Calculated properties

amorphous AlF3, reaction Al(NH3)2* + 3 F* → Al vacancy + AlF3(NH3)2(g) at a top Al atom (originally bonded to 5 F), 1.39 nm² cell
functional: RPBE//r2SCAN+rVV10
remark: not checked against measurements; one site of one small amorphous model
etch product desorption energy: 1.86 eV